DFT results

Task: estimate the LDA result for YSc₂AlN₄ (R3̄m, no. 166) (pressurized to 6 GPa).
Answer: mean atomic volume 10.7 Å^3/atom

Q: What does vdW-DF2 give for Al₃NP₂ (Imm2, no. 44) (pressurized to 20 GPa)?
A: The mean atomic volume is 14.9 Å^3/atom.

Task: estimate the PET-OMat-S (machine-learned potential) result for LaNiBi (F4̄3m, no. 216).
Answer: mean atomic volume 25.5 Å^3/atom

Task: estimate the rVV10 result for F (P63/m) (at 2 GPa).
Answer: mean atomic volume 13.4 Å^3/atom